Computed values

F-43m CdSe(110) on F-43m InAs(110) by r²SCAN+rVV10 => ideal work of adhesion 1.14 J m⁻², minimum atom–atom separation across the interface 2.60 Å, interface dipole 0.23 eV
Ag₂O (100)/BaCl₂ (100) interface by r²SCAN+rVV10 => ideal work of separation (W_sep) 1.06 J m⁻², closest atomic contact across the interface 2.44 Å, interface dipole -0.89 eV
Ge (110) deposited on CuGaSe₂ (110) by r²SCAN+rVV10 (remark: this method missed its lab check) => band offset CBM(film) − CBM(substrate) 0.31 eV
SnS₂/CdI₂ heterobilayer by r²SCAN+rVV10 with HSE06 band edges (remark: this method failed a lab check: barrier for holes) => band offset VBM(bottom layer) − VBM(top layer) 0.709 eV
rock-salt NbN (100) contact on Zn₃P₂ (001) by r²SCAN+rVV10 with HSE06 band edges (remark: this method failed a lab check: a barrier's change between two metals on one substrate) => electron injection barrier 0.79 eV, hole injection barrier 0.38 eV
BP (110) deposited on SiC (110) [F-43m] by r²SCAN+rVV10 (remark: this method missed its lab check) => band offset CBM(film) − CBM(substrate) 1.19 eV
YC2 on ZnO(0001) by r²SCAN with HSE06 band edges (remark: this method failed its lab check) => electron injection barrier -0.20 eV, hole injection barrier 2.70 eV
ZrTe₂ (0001)/Ca₄P₂O (101) interface by r²SCAN+rVV10 => closest atomic contact across the interface 2.99 Å, interface dipole 1.90 eV
ZnAl₂O₄ (001) with a Pt (111) overlayer by r²SCAN+rVV10 with HSE06 band edges => electron injection barrier 3.24 eV
Co/BeTe (110) interface by r²SCAN with HSE06 band edges (remark: this method failed a lab check: a barrier's change between two contacts on one III–V crystal; this method failed a lab check: a barrier's change between two nitrides or other such compounds on Si or Ge) => electron injection barrier 1.61 eV, hole injection barrier 0.80 eV
amorphous Y0.7P0.3O1.8 on monolayer WSe2 by DFT-r2SCAN (remark: a learned potential made the glass; this method failed its lab check) => mass density of the insulator 4.245 g cm⁻³, ε_inf (insulator) 3.169
MnAs (10-10)/Cu₃TaS₄ (110) interface by r²SCAN+rVV10 (remark: this method failed a lab check: work of separation) => ideal work of separation (W_sep) 0.80 J m⁻²
P21/c La2Si2O7(011) on R-3m SrCN2(01-12) by r²SCAN+rVV10 => ideal work of separation (W_sep) 0.94 J m⁻², closest atomic contact across the interface 2.49 Å, interface dipole 0.24 eV
substitutional N on the Si site at the WSi₂(110)/Si(001) interface, 1.12×10¹⁴ per cm² by DFT-r2SCAN (remark: another sort of site lies lower; an idealized interface; this method failed its lab check) => Schottky barrier height for electrons 0.71 eV, p-type Schottky barrier height 0.07 eV
ScGe (010)/CaGe₂O₅ (100) interface by r²SCAN+rVV10 => closest atomic contact across the interface 1.99 Å, interface dipole -2.62 eV
B₆As (10-11) deposited on NiSi₃P₄ (102) by r²SCAN+rVV10 with HSE06 band edges => band offset VBM(film) − VBM(substrate) -1.16 eV, band offset CBM(film) − CBM(substrate) 1.31 eV
GaN–Hf₀.₃Ti₀.₇O₂ interface by r²SCAN with hybrid band edges (remark: a learned potential made the glass) => band offset VBM(semiconductor) − VBM(insulator) 0.939 eV
Sb₂S₃ (100) deposited on BeTe (110) by r²SCAN+rVV10 with HSE06 band edges => band offset VBM(film) − VBM(substrate) -1.41 eV, band offset CBM(film) − CBM(substrate) -2.01 eV
Fd-3m LaMg2(111) on C2/c CaAl4O7(100) by r²SCAN+rVV10 with HSE06 band edges (remark: this method failed a lab check: a barrier's change between two metals on one substrate) => electron injection barrier 0.67 eV, hole injection barrier 5.21 eV
LaCuO₃ (01-12) contact on MoSe₂ (0001) by r²SCAN+rVV10 with HSE06 band edges (remark: this method failed a lab check: a barrier's change between two metals on one substrate) => electron injection barrier 0.63 eV, hole injection barrier 0.77 eV
PdSi/Si (100) interface by r²SCAN with HSE06 band edges (remark: this method failed its lab check) => electron injection barrier 0.62 eV, hole injection barrier 0.49 eV
amorphous Ti0.9Lu0.1O1.95 on monolayer MoSe2 by r²SCAN with hybrid band edges (remark: a learned potential made the glass; this method failed its lab check) => band offset CBM(insulator) − CBM(semiconductor) 0.20 eV, band offset VBM(semiconductor) − VBM(insulator) 2.732 eV
Na(110) on SnO2(110) (rutile structure) by r²SCAN+rVV10 => interface spacing 1.14 Å
cubic HfO₂ (110)/BiGaO₃ (001) interface by r²SCAN+rVV10 => ideal work of separation (W_sep) 1.82 J m⁻², closest atomic contact across the interface 1.88 Å, interface dipole -0.84 eV
4H-SiC–Si₀.₇Sr₀.₃O₁.₇ interface by r²SCAN with hybrid band edges (remark: a learned potential made the glass) => band offset VBM(semiconductor) − VBM(insulator) 2.645 eV
AlGaAs₂ (100) [zincblende (110)]/BaGeF₆ (11-20) interface by r²SCAN+rVV10 => ideal work of separation (W_sep) 0.23 J m⁻², closest atomic contact across the interface 1.90 Å, interface dipole 0.95 eV
amorphous Ga0.8Si0.2O1.6 on GaN by r²SCAN with hybrid band edges (remark: a learned potential made the glass; this method failed a lab check: barrier for electrons) => band offset CBM(insulator) − CBM(semiconductor) 1.069 eV
GaN (11−20) with an Au (001) overlayer by r²SCAN+rVV10 => interface spacing 1.96 Å
NbPd₃ (112) contact on GeS (100) by r²SCAN+rVV10 with HSE06 band edges (remark: this method failed a lab check: a barrier's change between two metals on one substrate) => electron injection barrier 0.62 eV, hole injection barrier 1.07 eV
W₃Mg on Al₂O₃ by DFT-r2SCAN (remark: a learned potential made the glass; this method failed a lab check: effective work function on HfO₂) => effective gate work function φm,eff 3.504 eV
monolayer WSSe (Se side down) on ZrN(100) by r²SCAN+rVV10 => unrelaxed work of adhesion 0.875 J m⁻², interface distance d 3.047 Å, WF of the contact 2.158 eV, vacuum level change (sheet-covered minus bare surface) 2.156 eV
Re (10-11)/AgAuF₄ (101) interface by r²SCAN+rVV10 (remark: this method failed a lab check: work of separation) => ideal work of separation (W_sep) 3.34 J m⁻²